Within r2SCAN, Cd incorporated on the W sublattice in V<sub>2</sub>WO<sub>6</sub> (P4<sub>2</sub>/mnm) (1/4 substitution) (remark: doubtful: it includes the strain energy of another functional's geometry) is found to have a substitutional energy of 2.79 eV.
Pb incorporated on the Bi sublattice in a sheet of Bi<sub>2</sub>Sb<sub>2</sub>S<sub>3</sub>Te<sub>3</sub> (1/4 substitution) was studied in PBEsol (remark: doubtful), where its substitutional energy equals 0.20 eV.